First-principles data

MgPb2SnSe2S2 in Cm (SL with (m, n) = (1, 1)) was studied in HSE06 hybrid DFT, where its mean distance from Se to its 6 nearest neighbours equals 2.980 Å and its mean distance from S to its 6 nearest neighbours equals 2.900 Å.

Na2SrS2 in P-3m1 was studied in DFT (PBEsol), where its electron effective mass equals 0.27 electron masses.

Within rMS-RPBEl, Sn3Te in P4/mmm is found to have a volume of 29.9 Å³ per atom.

Fe3Cd in Pm-3n was studied in PBEsol+DMFT, where its largest lasting moment of a d shell in the paramagnet equals 2.030 μB and its largest instantaneous moment of a d shell equals 2.455 μB.